Formula  Space group  Case  Method  Remark  Surface energy [J/m²]
Y2SiS (110) surface  I41/amd  9.9 Å slab  MS-PBEl  doubtful: it includes the strain energy of another functional's geometry  1.3
CsKCd2P2 (11-20) surface  P-3m1  8.8 Å slab  DFT-LDA  doubtful: it includes the strain energy of another functional's geometry  0.5
Ta4Rh5 (100) surface  I4/mmm  16.8 Å slab  HISS  doubtful: it includes the strain energy of another functional's geometry  2.9
SrZnBiH (11-20) surface  P3m1  6.7 Å slab  r²SCAN  -  0.6